Computed values

Task: estimate the r2SCAN meta-GGA result for ordered Hf0.5Ti0.5Si in P21/m.
Answer: mean atoms-in-molecules (AIM) basin volume for Hf 14.2 Å³, mean atoms-in-molecules (AIM) basin volume for Ti 11.0 Å³ and mean atoms-in-molecules (AIM) basin volume for Si 19.2 Å³

Task: estimate the r2SCAN meta-GGA result for Na3Ca2AuO6 in C2/m.
Answer: theoretical bandgap energy 2.04 eV

Q: What does r2SCAN meta-GGA give for HfZr12In3 in P4/mmm?
A: The σ_abs/V for a small spherical nanoparticle in water at λ = 400–700 nm is 15 μm²/μm³ and the σ_abs/V for a small spherical nanoparticle in water at λ = 700–1350 nm is 4.3 μm²/μm³.

Q: What does r2SCAN meta-GGA give for BaGaAl in C2?
A: The average interband contribution to Im(ε) in the 800–2500 nm range is 16.